Calculated properties

r2SCAN+rVV10 gives K5CuI4 [I4/mmm, #139] a ΔE_f of -1.20 eV per atom. G0W0@r2SCAN predicts that Zr2RhCu [P21/m] has an inelastic lifetime τ of 2 eV electrons in the G0W0 approximation of 4.96 fs, an electron inelastic mean free path λ at 2 eV in the G0W0 approximation of 1.4 nm, an electron inelastic mean free path λ at 5 eV in the G0W0 approximation of 0.5 nm, an inelastic lifetime τ of 2 eV holes in the G0W0 approximation of 7.0 fs and a G0W0 hole inelastic mean free path at 2 eV of 1.4 nm. r2SCAN+U predicts that SrCaCr(PO4)2 [P-1] has a magnetic moment of 0.00 μB/atom. DFT-r2SCAN predicts that HfTi2N3 [Immm] has a ΔE_f of -1.90 eV per atom. DFT-r2SCAN predicts that beta-tantalum heminitride has an rms electron velocity at the Fermi level of 5.28 10⁵ m/s, a plasma energy along the a direction of 3.25 eV, a Drude plasma frequency for E ∥ b of 3.25 eV and an unscreened plasma frequency along c of 5.17 eV. r2SCAN0 gives Zn2AuF5 [Cmcm, #63] a computed electronic band gap of 2.91 eV. DFT-HSE06 predicts that Sr3Ga2O6 [I4/mmm, #139] has a lattice thermal conductivity κ_a at 300 K (Boltzmann transport, HSE06 hybrid functional) of 5.62 W m-1 K-1, a lattice thermal conductivity κ_b at 300 K from HSE06 BTE calculations of 5.62 W m-1 K-1, a HSE06 lattice thermal conductivity κ_lat in the c direction at 300 K from the phonon Boltzmann equation of 3.88 W m-1 K-1, a phonon MFP at 50% of cumulative κ_L at 300 K from the HSE06 Boltzmann transport equation of 14.8 nm, an average isotopically pure lattice thermal conductivity at 300 K (BTE, HSE06) of 5.05 W m-1 K-1 and a 4ph share of the total scattering rate of heat-carrying phonons at 300 K (HSE06 phonon BTE) of 8.2 %. Meep, on r2SCAN gives PrZnSn [Pnma, #62] a dense L/S contrast of the mask of 92.1 % and a two-pitch best-focus delta of the mask of 14.4 nm.